{"formula": "WNb6 intermetallic", "sg": "C2/m, no. 12", "xc": "PET-OMAD-S (machine-learned potential)", "Hill-averaged shear modulus GH [GPa]": 29.43, "Hill-averaged Young's modulus [GPa]": 83.26, "isotropic Poisson ratio (VRH)": 0.415, "isotropic aggregate VP [km s⁻¹]": 4.449, "polycrystalline shear wave velocity [km s⁻¹]": 1.698, "ΘD (elastic) [K]": 222.0}
{"formula": "PdAg2Sn4 intermetallic", "sg": "R-3m, no. 166", "xc": "PET-OMat-S (machine-learned potential)", "Hill-averaged shear modulus GH [GPa]": 7.58, "Hill-averaged Young's modulus [GPa]": 21.76, "elastic stiffness constant C11 [GPa]": 68.35, "elastic stiffness constant C12 [GPa]": 58.84, "elastic stiffness constant C13 [GPa]": 39.46, "elastic stiffness constant C33 [GPa]": 88.50}